Computed values

crystal & system & method & remark & highest recoil energy among the slab's hydrogen atoms [eV] \\
\hline
amorphous SiO$_{2}$ slab bearing 1.4 free OH groups per square nanometer & one impact of a neutral 25 eV H atom, incident along the normal, aimed at a point 0.1 Å from the highest Si atom, on a line that passes 1.28 Å from O at the top and 1.96 Å from H 0.1 Å above the top, slab at 0 K & r2SCAN molecular dynamics & the pseudopotentials make the closest collision's repulsion too low; one trajectory, not a mean; a learned potential made the glass & 0.07 \\